compound  symmetry  case  functional  result
La2OS2  -  thin (010)-oriented layer, roughly 8 angstroms thick, using the ordered phase's crystallographic axes  PBEsol  ionisation energy 4.78 eV
monoclinic Y6Bi5Te (0 1 0) surface  #12  film thickness 19.8 Å  HISS  mean density of states in a window of roughly ±0.2 eV centred on E_F 0.255 states/eV per atom
orthorhombic Sb4SiSe4S4  #44  -  TPSSh  median energy of optical transitions 3.984 eV
monoclinic Nb4SnAuC2  #12  -  PBEsol  average volume per atom 15.1 Å^3/atom